Computed values

Within r2SCAN meta-GGA, an oxygen divacancy (V$_{O}$–V$_{O}$) in wurtzite zinc monoxide (defect charge of +2) (remark: such values missed their lab check) is found to have an initial-state O 1s core-level binding energy shift relative to the pristine crystal for an atom 2.6 Å from the defect center of 0.93 eV, an initial-state O 1s core-level binding-energy shift relative to the perfect crystal (single atom 2.7 Å from the defect center, lower value of the 2 inequivalent sites at that distance) of 0.88 eV, an initial-state O 1s core-level shift (CLS, binding-energy scale) from pristine bulk for one atom in the shell 2.7 Å from the defect center, higher in value of the shell's 2 site classes of 0.95 eV, an initial-state O 1s core-level binding energy shift relative to the pristine crystal for an atom 2.8 Å from the defect center of 1.02 eV, an initial-state contribution to the O 1s XPS binding-energy shift from the pristine crystal, averaged over 2 atoms 3.5 Å from the defect centre of 0.69 eV and an average initial-state O 1s core-level shift (CLS, binding-energy scale) from pristine bulk for 2 atoms in the shell 4.2 Å from the defect center, lower in value of the shell's 2 environments of 0.66 eV.
Within r2SCAN meta-GGA, a S–Sn defect pair (S$_{O}$–Sn$_{Si}$) in alpha-quartz silicon(IV) oxide (P3$_{2}$21, No. 154) (defect charge of 0) (remark: such values missed their lab check) is found to have an initial-state O 1s core-level binding energy shift relative to the pristine crystal for an atom 2.4 Å from the defect center of -0.29 eV, an initial-state O 1s core-level binding energy shift relative to the pristine crystal for an atom 2.5 Å from the defect center of -0.15 eV, an initial-state Si 2p core-level binding energy shift relative to the pristine crystal for an atom 2.6 Å from the defect center of 0.09 eV, an initial-state O 1s core-level binding energy shift relative to the pristine crystal for an atom 2.7 Å from the defect center of 0.04 eV, an initial-state O 1s core-level binding-energy shift relative to the perfect crystal (single atom 3.2 Å from the defect center, lower value of the 2 inequivalent sites at that distance) of 0.05 eV and an initial-state O 1s core-level shift (CLS, binding-energy scale) from pristine bulk for one atom in the shell 3.2 Å from the defect center, higher in value of the shell's 2 site classes of 0.17 eV.